crystal  space group  case  theory  remark  result
theta-aluminum oxide  -  nearest-neighbor F$_\text{O}$–F$_\text{O}$ pair, charge -1, spin 1/2, on the O site with 3 Al at a mean 1.83 Å and the O site with 3 Al at a mean 1.79 Å, about C1 symmetry, nucleus: F with 3 Al at 1.96 to 2.02 Å and 1 F at 2.14 Å, part of the defect, 1.98 Å from the atom with the most spin  PBEsol on HSE06 geometries  in a test radical the isotropic part was over 25% off the all-electron value  isotropic ¹⁹F hyperfine coupling a 165 MHz; axial ¹⁹F hyperfine coupling b (A∥ = a + 2b) 22.8 MHz
amorphous-phase HfO$_{2}$  -  one triplet O2 molecule, at one cell's bottleneck, in a ring of 4 Hf and 4 O atoms, centred 1.77 Å from the nearest atom of the undisturbed glass, closest contact O to O 2.09 Å  r²SCAN on r²SCAN+rVV10 geometries  not checked against measurements; a learned potential made the glass; the search can miss sites where the gas takes an electron or reacts; for the intact gas, which may also react with the glass; the gas is partly an ion, which semilocal DFT favours; some of the gas's spin passes to the glass; a lower path may be missing  barrier to permeation (highest point of the easiest path through the glass, relative to the free gas) 4.47 eV; barrier to diffusion (highest point of the easiest path through the glass, relative to the lowest site) 3.05 eV
α-cristobalite SiO$_{2}$(101) with a surface chlorine density of 4.9 nm⁻²  -  etch step (*O)2SiCl2 + Cl2(g) → (*O)SiCl3 + *OCl (Cl2 breaking the Si-O back bond; once the site has reacted with 1 HCl), 1.63 nm² surface cell  HSE06-D3(BJ)//r²SCAN+rVV10  not checked against measurements  adsorption energy before reaction (negative if bound) -0.29 eV; reaction energy (from the separated reactants to the product) 1.29 eV
NH$_{2}$- and H-passivated Si(100)-2×1 (one of each per dimer, NH$_{2}$ lining one side of the row and H the other)  -  Si atom (in ClH2Si; bonded to 2 H and Cl, and to N of the surface) of the adsorbed product of the step N-H* + SiH2Cl2 → N-SiH2Cl* + HCl, at a coverage of 0.85/nm²  r²SCAN ΔSCF on r²SCAN+rVV10 geometries  its lab check passed, but had no case like this; the product may have lower forms  core-level Si 2p3/2 binding energy (from the vacuum level of the adsorbate-free surface, calibrated to one measured line) 105.98 eV; core-level Si 2p3/2 binding-energy shift (relative to the substrate's own line) 2.73 eV; initial-state part of the Si 2p3/2 shift (relative to the substrate's own line) 1.04 eV; final-state (screening) part of the Si 2p3/2 shift (relative to the substrate's own line) 1.69 eV
2H-molybdenum disulphide  -  nearest-neighbor Se$_\text{S}$–H$_\text{i}$ pair, 2H phase, experimental lattice constants, charge state +1, C_3v symmetry  RPBE  -  bond length H-S (at the defect) 1.371 Å
wurtzite GaN with 16.7% Fe on the cation sublattice  -  0 GPa, Ga$_{40}$Fe$_{8}$N$_{48}$ quasirandom supercell, single configuration  r2SCAN  not checked against measurements; an electronic state is unsure  electromechanical coupling kt² 1.3 %
amorphous In-Ga-Zn-O (In:Ga:Zn = 2:1:2)  -  O atom (bonded to 4 In; 3.75 Å from the defect) at an O vacancy (charge 0; the missing O was bonded to 1 In, 1 Ga and 1 Zn; nearest metals Ga at 1.7 Å, Zn at 1.8 Å, Zn at 2.6 Å, In at 2.9 Å and Ga at 3.7 Å)  r2SCAN  such values missed their lab check; a learned potential made the glass  quadrupole coupling C_Q of ¹⁷O -3.03 MHz; field-gradient asymmetry η 0.33
Co  Fm-3m  free-standing 0.47 nm diameter [111] nanowire, 10 atoms per repeat  PBEsol  this method missed its lab check on elements' work functions; partly reconstructed from the ideal cut  work function 4.27 eV
Ti(0001) whose terrace holds 3.4 Cl atoms per nm²  -  etch step *TiCl2 + *Cl → TiCl3(g) (the Ti is an adatom, and takes Cl from the terrace), 1.19 nm² surface cell  RPBE//r²SCAN+rVV10  not checked against measurements; its electronic state is in doubt; r2SCAN+rVV10's magnetism here may be an artefact  reaction energy (to the adsorbed products, before desorption) 0.52 eV; reaction energy (to the adsorbed product in its lowest form found) 0.21 eV
Nb$_{2}$N (diniobium nitride)  P$\bar{3}$1m, #162  Au$_\text{Nb}$ center, rich limits from the elemental reference phases or the onset of spontaneous vacancy formation, neglecting secondary compound phases  RPBE on r²SCAN geometries  not checked against measurements  solution energy (Nb-rich, Au from bulk Au) 3.09 eV; solution energy (N-rich, Au from bulk Au) 1.88 eV
acid hydrolysis of the Si–Br bond in Si(SiH$_{3}$)$_{3}$–Br (a cluster model of halogen-etched silicon) by H$_{3}$O⁺ in aqueous solution  -  associative pathway, 6 additional explicit waters, etchant concentration 1 mol/L  PBE0-D3(BJ)/SMD//B3LYP-D4  this method missed its lab check; probably too high, as the hydronium must stay beside the bond  Gibbs energy barrier at 25 °C (largest rise from the reactants or any minimum reached first) 39.9 kJ/mol; log10 of the Eyring rate per bond in s⁻¹ (25 °C, 1 mol/L of etchant) 5.8
bare GaN (10$\bar{1}$0) substrate  -  C atom (bonded to 2 H, C and S) of intact adsorbed EtSH, at a coverage of 1.01/nm²  r²SCAN on r²SCAN+rVV10 geometries  at best metastable, as a reacted form is lower  Bader charge of C (ground state) -0.02 e; Bader charge of C (with the core hole, counting its charge) -1.06 e; adsorbate's gain of Bader electrons with the core hole (which overstates the charge transfer) 0.24
Ge(111) with a single bromine atom chemisorbed on each first-layer germanium atom  -  etch step (*Ge)2GeBr2 → the surface without it + GeBr2(g) (GeBr2 leaving; once the site has reacted with 1 HBr), 1.25 nm² surface cell  RPBE//r²SCAN+rVV10  not checked against measurements; includes the relief of any strain from the step before; includes the strain of a crowded layer  reaction energy (to the adsorbed products, before desorption) -1.79 eV
OH⁻-induced cleavage of the Si-C bond of Si(OH)$_{3}$-CF$_{3}$ in water (cluster model of an as-deposited or plasma-treated low-k film)  -  associative pathway, 3 additional explicit waters, etchant concentration 1 mol/L  ωB97M-V/C-PCM//B3LYP-D4  this method missed its lab check; the change with temperature is unreliable  log10 of the Eyring rate per bond in s⁻¹ (80 °C, 1 mol/L of etchant) 5.5
gas-phase ligand-exchange reaction NbBr$_{5}$ + SiH(CH$_{3}$)$_{3}$ → NbHBr$_{4}$ + SiBr(CH$_{3}$)$_{3}$  -  -  ωB97M-V//ωB97X-D3(BJ)  not checked against measurements  activation enthalpy at 298 K (from separated reactants, singlet path) 31.0 kJ/mol
MoP (molybdenum phosphide)  P$\bar{6}$m2, #187  vacancy-mediated migration of lithium, Mo-site substitutional–vacancy pair, vacancy also on the Mo site  optB86b-vdW on r²SCAN geometries  the same calculation in r2SCAN missed its lab check; a structure wasn't relaxed in its final electronic state; a saddle isn't fully relaxed  activation energy of diffusion at a fixed vacancy concentration 3.78 eV